SrCa$_2$S$_3$ (space group P$\bar{3}$m1) by PBEsol => mean atomic volume 23.8 Å³ per atom
La2CoSn (space group R3m) by BEEF-vdW => mean atomic volume 26.3 Å³ per atom
LaHBrI (space group R3m), at 0.5 GPa by SevenNet-l3i5+D3(BJ) (machine-learned potential) => mean atomic volume 26.9 Å³ per atom
InAlB$_2$P$_4$ (space group Pmm2), at 2.5 GPa by LDA => mean atomic volume 15.9 Å³ per atom
Zr$_4$GaZnC$_2$ (space group P$\bar{6}$m2) by AM05 => mean atomic volume 16.6 Å³ per atom
In$_3$Ga$_2$N$_4$As (space group R3m) by r²SCAN => mean atomic volume 16.0 Å³ per atom
CsK2Al3Bi3H3 (space group R3) by SevenNet-l3i5 (machine-learned potential) => mean atomic volume 28.8 Å³ per atom
HfZrTi2Ta4Ge4 (space group Amm2), at 4 GPa by PET-OMat-S (machine-learned potential) => mean atomic volume 17.5 Å³ per atom